First-principles data

crystal	method	remark	energy of the substitutional Nb above the most stable state of Nb there [eV]	energy of the pair of substitutional Nb and a vacancy on Ru sites above the most stable state of Nb there [eV]
Nb diffusion in bulk hcp Ru	RPBE	the same calculation in r2SCAN missed its lab check	0.00	2.54